[PBEsol + Boltzmann transport] Pd2In3 (P-3m1, no. 164) (remark: the same calculation in r2SCAN missed its lab check): ρ_ph along the a axis at 373 K = 10.1 μΩ cm, phonon-limited electrical resistivity along c at 373 K = 15.4 μΩ cm, direction-averaged phonon-limited resistivity at 373 K = 11.4 μΩ cm
[r2SCAN + spin-orbit coupling + Boltzmann transport] LiIr (P-6m2, no. 187) (remark: the same calculation in r2SCAN missed its lab check): ρ_ph along the a axis at 373 K = 13.5 μΩ cm, phonon-limited electrical resistivity along c at 373 K = 1440 μΩ cm, direction-averaged phonon-limited resistivity at 373 K = 20.1 μΩ cm
[RPBE + Boltzmann transport] B27 TiSi (remark: the same calculation in r2SCAN missed its lab check): ρ_ph along the a axis at 373 K = 30.2 μΩ cm, ρ_b(373 K), phonon-limited = 30.0 μΩ cm, phonon-limited electrical resistivity along c at 373 K = 29.2 μΩ cm, direction-averaged phonon-limited resistivity at 373 K = 29.8 μΩ cm
[RPBE + Boltzmann transport] Ca2MgPd2 (Immm, no. 71) (remark: the same calculation in r2SCAN missed its lab check): ρ_ph along the a axis at 373 K = 7.31 μΩ cm, ρ_b(373 K), phonon-limited = 8.30 μΩ cm, phonon-limited electrical resistivity along c at 373 K = 10.4 μΩ cm, direction-averaged phonon-limited resistivity at 373 K = 8.48 μΩ cm
[r2SCAN + spin-orbit coupling + Boltzmann transport] beta-WB (Cmcm) (remark: the same calculation in r2SCAN missed its lab check): ρ_ph along the a axis at 373 K = 24.7 μΩ cm, ρ_b(373 K), phonon-limited = 18.0 μΩ cm, phonon-limited electrical resistivity along c at 373 K = 16.2 μΩ cm, direction-averaged phonon-limited resistivity at 373 K = 19.0 μΩ cm
[RPBE + Boltzmann transport] Ru2Si (Pnma, no. 62) (remark: the same calculation in r2SCAN missed its lab check; the mean free path is too short for Boltzmann transport to be reliable): ρ_ph along the a axis at 373 K = 78.4 μΩ cm, ρ_b(373 K), phonon-limited = 37.3 μΩ cm, phonon-limited electrical resistivity along c at 373 K = 66.7 μΩ cm, direction-averaged phonon-limited resistivity at 373 K = 55.0 μΩ cm
[r2SCAN + spin-orbit coupling + Boltzmann transport] NiAs-type CuSn (P63/mmc) (remark: the same calculation in r2SCAN missed its lab check): ρ_ph along the a axis at 373 K = 7.06 μΩ cm, phonon-limited electrical resistivity along c at 373 K = 9.37 μΩ cm, direction-averaged phonon-limited resistivity at 373 K = 7.69 μΩ cm
[r2SCAN + Boltzmann transport] Fe2P-type Pd2Si (remark: this method missed its lab check; the phonons aren't converged): ρ_ph along the a axis at 373 K = 31.4 μΩ cm, phonon-limited electrical resistivity along c at 373 K = 23.3 μΩ cm, direction-averaged phonon-limited resistivity at 373 K = 28.2 μΩ cm
[PBEsol + Boltzmann transport] WAlB MAB phase (remark: the same calculation in r2SCAN missed its lab check): ρ_ph along the a axis at 373 K = 15.5 μΩ cm, ρ_b(373 K), phonon-limited = 71.6 μΩ cm, phonon-limited electrical resistivity along c at 373 K = 26.5 μΩ cm, direction-averaged phonon-limited resistivity at 373 K = 25.8 μΩ cm
[RPBE + Boltzmann transport] hexagonal RhB (remark: the same calculation in r2SCAN missed its lab check): ρ_ph along the a axis at 373 K = 12.7 μΩ cm, phonon-limited electrical resistivity along c at 373 K = 8.41 μΩ cm, direction-averaged phonon-limited resistivity at 373 K = 10.9 μΩ cm
[PBEsol + Boltzmann transport] Ni2B (I4/mcm, no. 140) (remark: the same calculation in r2SCAN missed its lab check): ρ_ph along the a axis at 373 K = 12.6 μΩ cm, phonon-limited electrical resistivity along c at 373 K = 8.01 μΩ cm, direction-averaged phonon-limited resistivity at 373 K = 10.6 μΩ cm
[r2SCAN + Boltzmann transport] TaPd2 (Immm, no. 71) (remark: this method missed its lab check; the phonons aren't converged): ρ_ph along the a axis at 373 K = 16.8 μΩ cm, ρ_b(373 K), phonon-limited = 15.2 μΩ cm, phonon-limited electrical resistivity along c at 373 K = 38.2 μΩ cm, direction-averaged phonon-limited resistivity at 373 K = 19.8 μΩ cm
[RPBE + Boltzmann transport] V3B2 (P4/mbm) (remark: the same calculation in r2SCAN missed its lab check): ρ_ph along the a axis at 373 K = 17.7 μΩ cm, phonon-limited electrical resistivity along c at 373 K = 10.3 μΩ cm, direction-averaged phonon-limited resistivity at 373 K = 14.3 μΩ cm
[RPBE + Boltzmann transport] CaCu5-type YCu5 (P6/mmm, no. 191) (remark: the same calculation in r2SCAN missed its lab check): ρ_ph along the a axis at 373 K = 17.9 μΩ cm, phonon-limited electrical resistivity along c at 373 K = 7.81 μΩ cm, direction-averaged phonon-limited resistivity at 373 K = 12.5 μΩ cm
[RPBE + Boltzmann transport] Pd5AgP (P4/mmm, no. 123) (remark: the same calculation in r2SCAN missed its lab check): ρ_ph along the a axis at 373 K = 13.3 μΩ cm, phonon-limited electrical resistivity along c at 373 K = 16.9 μΩ cm, direction-averaged phonon-limited resistivity at 373 K = 14.3 μΩ cm
[PBEsol + Boltzmann transport] CrB-type ZrAl (remark: the same calculation in r2SCAN missed its lab check): ρ_ph along the a axis at 373 K = 25.7 μΩ cm, ρ_b(373 K), phonon-limited = 72.3 μΩ cm, phonon-limited electrical resistivity along c at 373 K = 59.5 μΩ cm, direction-averaged phonon-limited resistivity at 373 K = 43.1 μΩ cm
[r2SCAN + Boltzmann transport] AlB2-type VB2 (P6/mmm, no. 191) (remark: this method missed its lab check): ρ_ph along the a axis at 373 K = 12.7 μΩ cm, phonon-limited electrical resistivity along c at 373 K = 8.95 μΩ cm, direction-averaged phonon-limited resistivity at 373 K = 11.1 μΩ cm
[RPBE + Boltzmann transport] Cu3Al (Pmmn, no. 59), with the a axis shorter than b (remark: the same calculation in r2SCAN missed its lab check): ρ_ph along the a axis at 373 K = 5.04 μΩ cm, ρ_b(373 K), phonon-limited = 7.25 μΩ cm, phonon-limited electrical resistivity along c at 373 K = 7.27 μΩ cm, direction-averaged phonon-limited resistivity at 373 K = 6.33 μΩ cm
[PBEsol + Boltzmann transport] epsilon1-Cu3Ge (Pmmn, no. 59), with the a axis shorter than b (remark: the same calculation in r2SCAN missed its lab check): ρ_ph along the a axis at 373 K = 7.74 μΩ cm, ρ_b(373 K), phonon-limited = 9.38 μΩ cm, phonon-limited electrical resistivity along c at 373 K = 11.9 μΩ cm, direction-averaged phonon-limited resistivity at 373 K = 9.38 μΩ cm
[r2SCAN + Boltzmann transport] L10 TiAl (remark: this method missed its lab check): ρ_ph along the a axis at 373 K = 18.3 μΩ cm, phonon-limited electrical resistivity along c at 373 K = 33.3 μΩ cm, direction-averaged phonon-limited resistivity at 373 K = 21.5 μΩ cm
[PBEsol + Boltzmann transport] CaZn5 (P6/mmm, no. 191) (remark: the same calculation in r2SCAN missed its lab check): ρ_ph along the a axis at 373 K = 17.6 μΩ cm, phonon-limited electrical resistivity along c at 373 K = 11.9 μΩ cm, direction-averaged phonon-limited resistivity at 373 K = 15.2 μΩ cm
[RPBE + Boltzmann transport] α-Ti (P63/mmc, no. 194) (remark: the lattice has imaginary phonons at 295 K in one or more functionals; the mean free path is too short for Boltzmann transport to be reliable): ρ_ph along the a axis at 373 K = 58.4 μΩ cm, phonon-limited electrical resistivity along c at 373 K = 58.6 μΩ cm, direction-averaged phonon-limited resistivity at 373 K = 58.5 μΩ cm
[r2SCAN + Boltzmann transport] CuAuSn (I4/mmm, no. 139) (remark: this method missed its lab check): ρ_ph along the a axis at 373 K = 11.7 μΩ cm, phonon-limited electrical resistivity along c at 373 K = 19.4 μΩ cm, direction-averaged phonon-limited resistivity at 373 K = 13.5 μΩ cm
[RPBE + Boltzmann transport] Ta2Be (I4/mcm) (remark: the same calculation in r2SCAN missed its lab check; the mean free path is too short for Boltzmann transport to be reliable): ρ_ph along the a axis at 373 K = 51.5 μΩ cm, phonon-limited electrical resistivity along c at 373 K = 31.5 μΩ cm, direction-averaged phonon-limited resistivity at 373 K = 42.5 μΩ cm
[r2SCAN + spin-orbit coupling + Boltzmann transport] MnP-type PdSi (remark: the same calculation in r2SCAN missed its lab check): ρ_ph along the a axis at 373 K = 16.0 μΩ cm, ρ_b(373 K), phonon-limited = 22.7 μΩ cm, phonon-limited electrical resistivity along c at 373 K = 21.2 μΩ cm, direction-averaged phonon-limited resistivity at 373 K = 19.5 μΩ cm
[RPBE + Boltzmann transport] CaCu5-type SrCu5 (P6/mmm) (remark: the same calculation in r2SCAN missed its lab check): ρ_ph along the a axis at 373 K = 16.8 μΩ cm, phonon-limited electrical resistivity along c at 373 K = 7.54 μΩ cm, direction-averaged phonon-limited resistivity at 373 K = 11.9 μΩ cm
[RPBE + Boltzmann transport] CaPt5 (P6/mmm, no. 191) (remark: the same calculation in r2SCAN missed its lab check): ρ_ph along the a axis at 373 K = 28.4 μΩ cm, phonon-limited electrical resistivity along c at 373 K = 19.0 μΩ cm, direction-averaged phonon-limited resistivity at 373 K = 24.4 μΩ cm
[PBEsol + Boltzmann transport] Ru2B3 (P63/mmc) (remark: the same calculation in r2SCAN missed its lab check): ρ_ph along the a axis at 373 K = 5.95 μΩ cm, phonon-limited electrical resistivity along c at 373 K = 11.4 μΩ cm, direction-averaged phonon-limited resistivity at 373 K = 7.08 μΩ cm
[RPBE + Boltzmann transport] MoP (P-6m2, no. 187) (remark: the same calculation in r2SCAN missed its lab check): ρ_ph along the a axis at 373 K = 17.0 μΩ cm, phonon-limited electrical resistivity along c at 373 K = 12.6 μΩ cm, direction-averaged phonon-limited resistivity at 373 K = 15.2 μΩ cm
[PBEsol + Boltzmann transport] MnP-type NiSi (remark: the same calculation in r2SCAN missed its lab check): ρ_ph along the a axis at 373 K = 11.0 μΩ cm, ρ_b(373 K), phonon-limited = 11.6 μΩ cm, phonon-limited electrical resistivity along c at 373 K = 11.5 μΩ cm, direction-averaged phonon-limited resistivity at 373 K = 11.4 μΩ cm
[r2SCAN + Boltzmann transport] Ta2Si (I4/mcm, no. 140) (remark: this method missed its lab check): ρ_ph along the a axis at 373 K = 55.4 μΩ cm, phonon-limited electrical resistivity along c at 373 K = 35.9 μΩ cm, direction-averaged phonon-limited resistivity at 373 K = 46.9 μΩ cm
[r2SCAN + spin-orbit coupling + Boltzmann transport] CaCu5-type LaCu5 (remark: the same calculation in r2SCAN missed its lab check; the phonons aren't converged): ρ_ph along the a axis at 373 K = 43.5 μΩ cm, phonon-limited electrical resistivity along c at 373 K = 19.4 μΩ cm, direction-averaged phonon-limited resistivity at 373 K = 30.8 μΩ cm